Simulation summary

* amorphous oxide with a metal composition of In:Ga:Zn = 5:1:6, O atom (bonded to 3 In and 1 Zn at 2.06 to 2.32 Å), quenched sample no. 4, free of defects: r2SCAN with semicore states (remark: such values missed their lab check; a learned potential made the glass) ¹⁷O C_Q -3.12 MHz
* amorphous oxide with a metal composition of In:Ga:Zn = 2:2:1, O atom (bonded to 3 Ga; 3.96 Å from the defect) at interstitial H (charge -1; as a hydroxyl; nearest metals Ga at 2.3 Å, In at 2.5 Å, In at 2.7 Å, In at 2.9 Å and Zn at 3.2 Å): HSE06 on r2SCAN geometries (remark: such values missed their lab check; a learned potential made the glass; metals trap two of the electrons, and in HSE06 such forms are almost never as stable as charge +1) ¹⁷O C_Q 5.32 MHz
* amorphous In-Ga-Zn oxide (In:Ga:Zn = 3:2:1), O atom (bonded to 2 Ga and 1 Zn at 1.79 to 2.06 Å), defect-free, quenched sample 2: r2SCAN meta-GGA (remark: such values missed their lab check; a learned potential made the glass) ¹⁷O C_Q 4.02 MHz, η (EFG) 0.89
* amorphous phase of InGaZnO₄ (3 K/ps quench), O atom (of a hydroxyl; neighbours Zn at 1.96 Å (which has 4 O), In at 2.17 Å (6 O); H at 0.983 Å; 0.98 Å from the defect) at interstitial H (charge +1; as a hydroxyl; nearest metals Zn at 2.3 Å, Ga at 2.4 Å, In at 2.5 Å, In at 2.8 Å and Zn at 3.0 Å): HSE06 on r2SCAN geometries (remark: such values missed their lab check; a learned potential made the glass; includes a lasting rearrangement of the glass) ¹⁷O C_Q -5.03 MHz, η (EFG) 0.54
* amorphous form of Ga₂O₃, O atom (bonded to 4 Ga; 3.86 Å from the defect) at interstitial H (charge +1; as a hydroxyl; nearest metals Ga at 2.3 Å, Ga at 2.6 Å, Ga at 2.7 Å, Ga at 2.8 Å and Ga at 2.9 Å): LAK on r2SCAN geometries (remark: such values missed their lab check; a learned potential made the glass; includes a lasting rearrangement of the glass) ¹⁷O C_Q 2.75 MHz
* amorphous oxide with a metal composition of In:Ga:Zn = 2:1:3, O atom (bonded to 4 In; 3.79 Å from the defect) at an O vacancy holding one H (charge +1; as H on metal; the missing O was bonded to 2 In and 1 Zn; nearest metals Zn at 1.8 Å, In at 2.0 Å, In at 2.3 Å, In at 3.3 Å and Zn at 3.5 Å): HSE06 on r2SCAN geometries (remark: such values missed their lab check; a learned potential made the glass) ¹⁷O C_Q -1.53 MHz
* amorphous In-Ga-Zn oxide (In:Ga:Zn = 1:1:2), O atom (bonded to 2 In and 1 Ga; 3.54 Å from the defect) at interstitial H (charge -1; as a hydroxyl; nearest metals Ga at 2.4 Å, In at 2.7 Å, In at 2.8 Å, Zn at 3.0 Å and In at 3.0 Å): LAK on r2SCAN geometries (remark: such values missed their lab check; a learned potential made the glass; it may ionize in a larger cell; metals trap two of the electrons, and in HSE06 such forms are almost never as stable as charge +1; includes a lasting rearrangement of the glass) ¹⁷O C_Q 3.46 MHz
* amorphous oxide with a metal composition of In:Ga:Zn = 4:1:1, O atom (bonded to 4 In; 2.82 Å from the defect) at an O vacancy holding two H (charge 0; as two H on metals; the missing O was bonded to 3 In and 1 Zn; nearest metals In at 2.1 Å, In at 2.1 Å, In at 2.1 Å, In at 3.3 Å and In at 3.8 Å): HSE06 on r2SCAN geometries (remark: such values missed their lab check; a learned potential made the glass; includes a lasting rearrangement of the glass; the sign means little, as η is near 1) ¹⁷O C_Q -2.03 MHz